Calculated properties

According to HSE06-D3(BJ)//r²SCAN+rVV10, the etch step (*O)SiF3 + SF4(g) → *OSF3 + SiF4(g) (SF4 breaking the last Si-O back bond; once the site has reacted with 2 HF) on amorphous SiO<sub>2</sub> with a surface OH density of 4.1 nm⁻² (Si site, reactant r(Si-F) = 1.56, 1.57, 1.57 Å and r(Si-O) = 1.60 Å, rupture of the 1.60 Å bond, A<sub>cell</sub> = 1.45 nm²) (remark: r2SCAN+rVV10 missed its lab check on barriers; a better way to the gas may need less; one patch of a glass that a learned potential made; one site of one small amorphous model; the surface is metastable, as it has a lower form) has an overall reaction barrier, taken as the greatest climb from any state to a later one on the energy profile including desorption of 0.79 eV.

According to r²SCAN+rVV10//rev-vdW-DF2, the surface step BH<sub>3</sub>* + Cl* → BH<sub>2</sub>* + HCl* on the (111) face of rhodium (remark: the same calculation in rev-vdW-DF2 missed its lab check; probably too high; only an estimate, as no saddle converged; the slab's lower magnetic state isn't used) has an activation barrier with respect to the separately adsorbed reactants of 1.77 eV.

At the rev-vdW-DF2 level, an ordered monolayer of the phosphonic acid C18H39O3P (R-PO(OH)2 → RPO3H* + H*, R = octadecyl, H* on a surface anion) on clean alpha-Al<sub>2</sub>O<sub>3</sub> (0001) (coverage 3.41 molecules nm⁻², 2 per surface cell) (remark: this kind of calculation missed its lab check; protons moved, so the layer isn't quite the equation's product; includes a rearrangement of the surface) shows a molecular layer thickness, taken as the vertical distance from the uncoated surface's top atom to the layer's top atom, H not counted of 17.8 angstrom.

According to DFT-PBEsol, Ba-alloyed SrTiO<sub>3</sub> perovskite with 3 Ba on the Sr sublattice per 4 formula units (lowest arrangement found, (001) film clamped to the lattice of SrMoO3, space group Pm) (remark: not checked against measurements; for one orientation of the dopants) has a wavenumber of the lowest-lying optic mode at the Brillouin-zone centre (20-atom cell, no LO–TO splitting) of 94 cm^-1 and a maximum zone-center optical frequency ω<sub>max</sub> for the 20-atom cell excluding LO-TO splitting of 784 cm^-1.

According to DFT-HSE06, Zr on Hf's site next to a vacancy of O in monoclinic HfO2 (P21/c) (on the O site with 4 Hf neighbours at a mean 2.20 Å, net spin 0 μB at charge 0 and 1 μB at charge -1) (remark: such values missed their lab check) has an energy released on relaxing charge state 0 from the equilibrium geometry of charge state -1 to its own of 0.81 eV, a S<sub>HR</sub> in charge state 0, from the geometry of charge state -1 of 19, an effective harmonic phonon energy of the q = 0 potential energy curve in the 0/-1 configuration coordinate diagram of 33 meV, an energy released on relaxing charge state -1 from the equilibrium geometry of charge state 0 to its own of 0.73 eV, a S<sub>HR</sub> in charge state -1, from the geometry of charge state 0 of 17 and an effective harmonic phonon energy of the q = -1 potential energy curve in the 0/-1 configuration coordinate diagram of 32 meV.

According to optB88-vdW//rev-vdW-DF2, CO<sub>2</sub>* → CO* + O* on Ru(0001) with 11.8 × 10¹⁴ O atoms/cm² present beforehand (A = 1.02 nm²) (remark: the same calculation in rev-vdW-DF2 missed its lab check on clean surfaces' barriers) has a forward barrier E<sub>a</sub>,fwd, referenced to the adsorbed reactant of 1.44 eV, a reverse barrier referenced to the products adsorbed separately of 1.47 eV and an apparent activation energy relative to the gas-phase reactant of 1.15 eV.

At the HSE06 on r²SCAN+rVV10 geometries level, wurtzite Al<sub>0.67</sub>Sc<sub>0.33</sub>N with charge-compensating vacancies on 2.08% of cation sites and 2.08% of N sites (zero stress, single Al<sub>31</sub>Sc<sub>16</sub>N<sub>47</sub> SQS, lowest-energy unconstrained switching path found, 48 f.u. reversed) (remark: not checked against measurements) shows an energy barrier for polarization reversal of 42.1 meV per formula unit.

According to HSE06//r²SCAN+rVV10, β-Si<sub>3</sub>N<sub>4</sub>(0001) with 6.0 NH<sub>2</sub> and 6.0 NH per nm², after Br-for-NH<sub>2</sub> exchange at 4.0 per nm² (cell area 1.50 nm²) has a valence-band maximum (VBM) of the upper half-slab on the absolute vacuum scale of -6.51 eV and a LUMO energy of the top half of the slab with respect to the vacuum level of -0.98 eV.

According to ωB97M-V/SMD//B3LYP-D4, acid hydrolysis of the In–N bond in the InN cluster model In(OH)<sub>2</sub>(H<sub>2</sub>O)-NHIn(OH)<sub>2</sub>(H<sub>2</sub>O) by aqueous H<sub>3</sub>O⁺ (explicit solvation by 3 extra waters, 1 molar etchant, hydrolytic mechanism) (remark: this method missed its lab check; the change with temperature is unreliable; the metal has fewer neighbors than in many solids, so may react far more easily than its film; the metal may hold too few waters; ωB97M-V's barriers on metals are below measured ones; forms with a further bridge, which can be much lower, were left out) has an overall free-energy barrier ΔG‡ (80 °C, largest climb from the reactants or any earlier minimum) of 78.1 kJ/mol, a log10 of the per-bond transition state theory rate in s⁻¹ at 80 °C in 1 M etchant of 1.3, an overall free-energy barrier ΔG‡ (160 °C, largest climb from the reactants or any earlier minimum) of 79.8 kJ/mol and a log10 of the per-bond transition state theory rate in s⁻¹ at 160 °C in 1 M etchant of 3.3.

According to ωB97M-V//ωB97X-D3(BJ), the dipolar dissociation (DD) channel e⁻ + GaCl(NH<sub>2</sub>)<sub>2</sub> → Cl⁻ + [Ga(NH<sub>2</sub>)<sub>2</sub>]⁺ + e⁻ (gas phase) (remark: not checked against measurements) has a 0 K thermochemical threshold energy of 7.57 eV.

According to scalar-relativistic r²SCAN, an isolated pair of neutral Ne and Ba atoms (lowest electronic state found, positive if the Ba end is positive) has a μ at 0.2 Å separation of 5.39 D, a μ at 0.25 Å separation of 4.16 D, a μ at 0.3 Å separation of 1.76 D, a μ at 0.4 Å separation of -1.39 D, a μ at 0.45 Å separation of -1.70 D and a μ at 0.5 Å separation of 0.00 D.

At the ωB97M-V//ωB97X-D3(BJ) level, gaseous NbCl2 (name: niobium dichloride) shows a contribution of niobium 4d atomic orbitals to the molecular orbital that loses an electron on vertical ionization of 48 %, a contribution of niobium 5s atomic orbitals to the molecular orbital that loses an electron on vertical ionization of 42 %, a contribution of chlorine 3p atomic orbitals to the molecular orbital that loses an electron on vertical ionization of 6 %, a fraction of the orbital vacated by vertical ionization not spanned by the occupied free-atom shells of 5 % and an rms radius of the orbital vacated by ionization without geometry relaxation of 1.6 angstrom.

At the PBEsol ΔSCF on r²SCAN+rVV10 geometries level, an O atom (in C2F3O2; bonded to C, and to 3 Mg of the surface) of the adsorbed product of the step OH* + CF3COOH → O2CCF3* + H2O on hydroxylated MgO(111), with 13.1 bridging OH per nm² (coverage 1.09 per nm²) (remark: its lab check passed, but had no case like this; the product may have lower forms) shows a BE(O 1s) relative to E<sub>vac</sub> of the surface prior to adsorption (single-line experimental calibration) of 535.69 eV and a ΔBE(O 1s) vs. the substrate peak of 3.32 eV.

At the r²SCAN on HSE06 geometries level, an O vacancy neighboring a H interstitial in ordered Hf<sub>0.5</sub>Zr<sub>0.5</sub>O<sub>2</sub> (Pc) (polar orthorhombic phase, Hf and Zr in alternate (001) planes, charge -2, spin 1/2, on the O site with 1 Hf and 2 Zr at a mean 2.11 Å, about C1 symmetry, nucleus: Zr with 1 H at 1.99 Å and 6 O at 2.12 to 2.48 Å, with the most spin) (remark: not checked against measurements) shows a ⁹¹Zr quadrupole coupling constant C<sub>Q</sub> of 21.8 MHz.

According to LDA on r²SCAN+rVV10 geometries, tetragonal-phase (P4mm) PbZr<sub>0.5</sub>Ti<sub>0.5</sub>O<sub>3</sub>(001) with RuO<sub>2</sub>-terminated SrRuO<sub>3</sub>(001) top and bottom contacts shorted together (17 cation planes thick, ending in PbO, ordered alloy, cubic perovskite SrRuO3 strained to fit the film, abrupt single-domain model) (remark: the same calculation in r2SCAN+rVV10 missed its lab check; sensitive to spin; includes any change in the interface's bonding) has a ferroelectric modulation of the electron barrier height (polarisation away from minus towards the electrode) of 1.06 eV.

According to DD-PBE0 on HSE06 geometries, Tc incorporated on the Ga sublattice in ZnGaInO<sub>4</sub> (P2/m) (Ga and Zn ordered in rows, charge +2, spin 1, about Cs symmetry, nucleus: O with 1 Tc at 1.78 Å and 2 Zn at 2.09 Å, 1.78 Å from the atom with the most spin) has a ¹⁷O isotropic hyperfine coupling constant of -4.13 MHz, an electron–nuclear dipolar coupling constant T for ¹⁷O (A∥ = A<sub>iso</sub> + 2T) of -11.8 MHz, a ¹⁷O NQCC of 5.76 MHz and a local spin population from Voronoi analysis of 0.109 electrons.

At the DFT-r2SCAN level, near-interfacial V_O in model 2 of an amorphous SiO<sub>2</sub>/InGaZnO<sub>4</sub> bilayer, both layers amorphous (1.2 Å into the amorphous InGaZnO4 from interface 1, total charge 0, reaction: the O vacancy + H2 → 2 H on its cations) (remark: one path at one site in one model; not checked against measurements) shows an initial-state energy relative to the isolated neutral site and gas-phase H<sub>2</sub> of 0.15 eV and an E<sub>TS</sub> relative to neutral site + H<sub>2</sub>(g) of 1.23 eV.

At the ωB97M-V//ωB97X-D3(BJ) level, the gas-phase dissociation InMe3(OMe2)⁺ → InMe2(OMe2) + CH3⁺ (remark: not checked against measurements) shows a dissociation energy D_0 of 5.13 eV.

According to transition-state theory on r²SCAN+rVV10, the reaction [C6H5N]H* + Hf(NMe2)4 → [C6H5N]Hf(NMe2)3* + HNMe2 (Hf(NMe2)4 = tetrakis(dimethylamido)hafnium) at a full inhibitor layer of aniline (bound by aniline → C6H6N* + ½ H2; 4.5 per nm²), less one molecule per cell, on TiN (100), bare (10 Pa gas pressure, 1.78 nm² cell) (remark: not checked against measurements; from a constrained structure, not a true saddle; with estimated vibrations) has a lg(r<sub>net</sub> / s⁻¹) per site, competing pathways excluded, T = 150 °C of -16.5, a lg(r<sub>net</sub> / s⁻¹) per site, competing pathways excluded, T = 250 °C of -14.1 and a lg(r<sub>net</sub> / s⁻¹) per site, competing pathways excluded, T = 350 °C of -12.9.

According to rev-vdW-DF2 on r²SCAN+rVV10 geometries, the reaction Si-F + HCl → Si-Cl + HF of one molecule with one Si-F bond in amorphous Si<sub>36</sub>F<sub>8</sub>O<sub>68</sub> representing fluorosilicate glass (SiOF) with 7 at.% F (one representative scissile bond of 1.57 Å, first coordination shells: 1 F and 3 O around the attacked Si, 1 Si around the leaving F) (remark: the same calculation in r2SCAN+rVV10 missed its lab check on reaction energies; the glass is a bond-switching model) has a ΔE<sub>rxn</sub> (vs. free molecule + empty glass, by-product removed to the gas phase, negative = favourable) of 0.57 eV.

According to r²SCAN ΔSCF on r²SCAN+rVV10 geometries, a C atom (in C3H8N; bonded to 3 H and N) of the adsorbed product of the step Si-H* + Hf(NEtMe)4 → Si-NEtMe* + HfH(NEtMe)3 on H–Si(100)(2×1) with one Si–H bond per dimer atom (surface coverage 0.85 nm⁻²) (remark: the product may have lower forms) has a BE(C 1s) relative to E<sub>vac</sub> of the surface prior to adsorption (single-line experimental calibration) of 290.22 eV.

According to DFT (LDA), magnesium-doped TiO<sub>2</sub> anatase (2 Mg in place of titanium and 2 vacant oxygen sites in 8 formula units) (lowest-energy configuration found, relaxed to zero stress, space group P21, parent anatase axes with a ≤ b, single domain at 0 K and constant strain) (remark: the same calculation in r2SCAN+rVV10 missed its lab check; the anatase cell is probably only metastable; the anatase cell is partly reconstructed) has a lowest principal value of the static dielectric constant κ of 15.0, a second-largest principal static dielectric constant of 18.4 and a maximum principal static relative permittivity of 21.9.

According to rev-vdW-DF2, a parallel bilayer of PtS2 in AbC AbC stacking (sites lettered from the bottom, anions in capitals) (remark: not checked against measurements) has an interlayer shear phonon frequency with the layers treated as rigid of 30.2 cm^-1 and an out-of-plane rigid-layer mode frequency of 27.4 cm^-1.

At the r²SCAN with HSE06 band edges level, Y on Si's site in 4H-SiC (P63mc) (on the 2a site with 4 C neighbours at a mean 1.88 Å) (remark: this method missed its lab check) shows a most positive stable charge of 1 e and a q<sub>min</sub> (lowest stable charge state) of -1 e.